Simulation summary

| Crystal | System | Theory | Remark | Result |
|---|---|---|---|---|
| free pair of neutral carbon and hafnium atoms | lowest electronic state found, spin-unrestricted | scalar-relativistic r²SCAN | - | number of unpaired electrons (n$_{α}$ − n$_{β}$) at r = 0.9 Å 2; number of unpaired electrons (n$_{α}$ − n$_{β}$) at r = 1 Å 2; number of unpaired electrons (n$_{α}$ − n$_{β}$) at r = 1.1 Å 2; number of unpaired electrons (n$_{α}$ − n$_{β}$) at r = 1.3 Å 2; number of unpaired electrons (n$_{α}$ − n$_{β}$) at r = 1.4 Å 2; number of unpaired electrons (n$_{α}$ − n$_{β}$) at r = 1.5 Å 2 |
| free pair of neutral calcium and silver atoms | lowest electronic state found, spin-unrestricted | scalar-relativistic r²SCAN | - | number of unpaired electrons (n$_{α}$ − n$_{β}$) at r = 1.2 Å 1; number of unpaired electrons (n$_{α}$ − n$_{β}$) at r = 1.3 Å 1; number of unpaired electrons (n$_{α}$ − n$_{β}$) at r = 1.4 Å 1; number of unpaired electrons (n$_{α}$ − n$_{β}$) at r = 1.5 Å 1; number of unpaired electrons (n$_{α}$ − n$_{β}$) at r = 1.6 Å 1; number of unpaired electrons (n$_{α}$ − n$_{β}$) at r = 1.8 Å 1 |
| free pair of neutral arsenic and antimony atoms | lowest electronic state found, spin-unrestricted | scalar-relativistic r²SCAN | - | number of unpaired electrons (n$_{α}$ − n$_{β}$) at r = 1.4 Å 0.00; number of unpaired electrons (n$_{α}$ − n$_{β}$) at r = 1.5 Å 0.00; number of unpaired electrons (n$_{α}$ − n$_{β}$) at r = 1.6 Å 0.00; number of unpaired electrons (n$_{α}$ − n$_{β}$) at r = 1.8 Å 0.00; number of unpaired electrons (n$_{α}$ − n$_{β}$) at r = 2 Å 0.00; number of unpaired electrons (n$_{α}$ − n$_{β}$) at r = 2.2 Å 0.00 |
| free pair of neutral argon and titanium atoms | lowest electronic state found, spin-unrestricted | scalar-relativistic LDA | unlike r2SCAN's | number of unpaired electrons (n$_{α}$ − n$_{β}$) at r = 1.1 Å 2; number of unpaired electrons (n$_{α}$ − n$_{β}$) at r = 1.8 Å 2; number of unpaired electrons (n$_{α}$ − n$_{β}$) at r = 2 Å 2 |
| free pair of neutral phosphorus and rhodium atoms | lowest electronic state found, spin-unrestricted | scalar-relativistic LDA | unlike r2SCAN's | number of unpaired electrons (n$_{α}$ − n$_{β}$) at r = 0.7 Å 0.00; number of unpaired electrons (n$_{α}$ − n$_{β}$) at r = 1.3 Å 0.00; number of unpaired electrons (n$_{α}$ − n$_{β}$) at r = 2 Å 0.00 |
| free pair of neutral nitrogen and iron atoms | lowest electronic state found, spin-unrestricted | scalar-relativistic PBE0 | unlike r2SCAN's | number of unpaired electrons (n$_{α}$ − n$_{β}$) at r = 0.35 Å 1 |
| free pair of neutral helium and chlorine atoms | lowest electronic state found, spin-unrestricted | scalar-relativistic r²SCAN | - | number of unpaired electrons (n$_{α}$ − n$_{β}$) at r = 0.25 Å 1; number of unpaired electrons (n$_{α}$ − n$_{β}$) at r = 0.3 Å 1; number of unpaired electrons (n$_{α}$ − n$_{β}$) at r = 0.35 Å 1; number of unpaired electrons (n$_{α}$ − n$_{β}$) at r = 0.4 Å 1; number of unpaired electrons (n$_{α}$ − n$_{β}$) at r = 0.45 Å 1; number of unpaired electrons (n$_{α}$ − n$_{β}$) at r = 0.5 Å 1 |
| free pair of neutral zinc and rhodium atoms | lowest electronic state found, spin-unrestricted | scalar-relativistic r²SCAN | spin-contaminated, so the true ground state's may differ | number of unpaired electrons (n$_{α}$ − n$_{β}$) at r = 2.2 Å 1 |
| an isolated pair of neutral Ar and Rh atoms | lowest electronic state found, spin-unrestricted | scalar-relativistic Hartree-Fock | unlike r2SCAN's | number of unpaired electrons (n$_{α}$ − n$_{β}$) at r = 0.25 Å 1; number of unpaired electrons (n$_{α}$ − n$_{β}$) at r = 0.35 Å 1; number of unpaired electrons (n$_{α}$ − n$_{β}$) at r = 2 Å 3; number of unpaired electrons (n$_{α}$ − n$_{β}$) at r = 2.2 Å 3; number of unpaired electrons (n$_{α}$ − n$_{β}$) at r = 2.4 Å 3 |
| free pair of neutral gallium and thallium atoms | lowest electronic state found, spin-unrestricted | scalar-relativistic r²SCAN | - | number of unpaired electrons (n$_{α}$ − n$_{β}$) at r = 1.5 Å 2; number of unpaired electrons (n$_{α}$ − n$_{β}$) at r = 1.6 Å 2; number of unpaired electrons (n$_{α}$ − n$_{β}$) at r = 1.8 Å 2; number of unpaired electrons (n$_{α}$ − n$_{β}$) at r = 2 Å 2; number of unpaired electrons (n$_{α}$ − n$_{β}$) at r = 2.2 Å 2; number of unpaired electrons (n$_{α}$ − n$_{β}$) at r = 2.4 Å 2 |
| free pair of neutral copper and tin atoms | lowest electronic state found, spin-unrestricted | scalar-relativistic r²SCAN | - | number of unpaired electrons (n$_{α}$ − n$_{β}$) at r = 0.3 Å 1; number of unpaired electrons (n$_{α}$ − n$_{β}$) at r = 0.35 Å 1; number of unpaired electrons (n$_{α}$ − n$_{β}$) at r = 0.4 Å 1; number of unpaired electrons (n$_{α}$ − n$_{β}$) at r = 0.45 Å 1; number of unpaired electrons (n$_{α}$ − n$_{β}$) at r = 0.5 Å 1; number of unpaired electrons (n$_{α}$ − n$_{β}$) at r = 0.6 Å 1 |
| free pair of neutral lithium and lutetium atoms | lowest electronic state found, spin-unrestricted | scalar-relativistic r²SCAN | - | number of unpaired electrons (n$_{α}$ − n$_{β}$) at r = 0.9 Å 2; number of unpaired electrons (n$_{α}$ − n$_{β}$) at r = 1 Å 2; number of unpaired electrons (n$_{α}$ − n$_{β}$) at r = 1.1 Å 2; number of unpaired electrons (n$_{α}$ − n$_{β}$) at r = 1.2 Å 2; number of unpaired electrons (n$_{α}$ − n$_{β}$) at r = 1.3 Å 2; number of unpaired electrons (n$_{α}$ − n$_{β}$) at r = 1.4 Å 2 |
| single uncharged palladium atom in free space | lowest spin-unrestricted state found | scalar-relativistic Hartree-Fock | - | net number of unpaired spins 2 |
| an isolated pair of neutral Zr and Ta atoms | lowest electronic state found, spin-unrestricted | scalar-relativistic ωB97M-V | unlike r2SCAN's | number of unpaired electrons (n$_{α}$ − n$_{β}$) at r = 1.8 Å 3; number of unpaired electrons (n$_{α}$ − n$_{β}$) at r = 2 Å 3 |
| free pair of neutral arsenic and technetium atoms | lowest electronic state found, spin-unrestricted | scalar-relativistic MP2 | unlike r2SCAN's | number of unpaired electrons (n$_{α}$ − n$_{β}$) at r = 2.2 Å 2 |
| an isolated pair of neutral B and Ti atoms | lowest electronic state found, spin-unrestricted | scalar-relativistic Hartree-Fock | unlike r2SCAN's | number of unpaired electrons (n$_{α}$ − n$_{β}$) at r = 0.15 Å 1; number of unpaired electrons (n$_{α}$ − n$_{β}$) at r = 0.2 Å 1; number of unpaired electrons (n$_{α}$ − n$_{β}$) at r = 1.5 Å 5; number of unpaired electrons (n$_{α}$ − n$_{β}$) at r = 1.6 Å 5 |